| Formula | Functional | Energy of the broken-symmetry quintet relative to the septet [kJ/mol] |
|---|---|---|
| gaseous MnCl | PBE0-D3(BJ) | 63.2 |